At the PBE+D3(BJ) level, GaVTe4 (space group No. 10) (uniaxial [001] strain of -1%) shows a longest distance from V to its first shell of neighbours of 2.711 Å. At the GGA-PBE level, YVCoAu (space group No. 38) (at a pressure of 2.5 GPa) shows a longest distance from V to its first shell of neighbours of 2.259 Å and a change in volume of -3.061 %. At the DFT-LDA level, TaVS5 (space group No. 25) (at a pressure of 3 GPa) shows a longest distance from V to its first shell of neighbours of 2.500 Å and a change in volume of -2.988 %. At the r²SCAN level, VMo2NbO8 (space group No. 47) (at a pressure of 3 GPa) (remark: doubtful) shows a longest distance from V to its first shell of neighbours of 1.967 Å and a change in volume of -1.097 %.